Calculated properties

DFT-r2SCAN predicts that a Na_Al center in w-aluminum nitride (net charge -2 e) has a distance from Na to N (the 3 nearest N) of 2.16 Å, a stretching force constant between Na and N (the 3 nearest N) of 5.3 eV/Å², a distance from Na to N (the 4th nearest N) of 2.22 Å and a stretching force constant between Na and N (the 4th nearest N) of 3.7 eV/Å².